formula & symmetry & method & remark & heat of formation [eV atom⁻¹] \\
\hline
InHSe & P-1 & LDA & doubtful: it relaxed to a cell whose proportions differ from the given one's by over 8% & -0.35 \\